DFT results

Compound, Symmetry, Method, Remark, Hole mass (harmonic mean over directions) [m_e]
B3N2P, Imm2, SOGGA11, doubtful, 0.283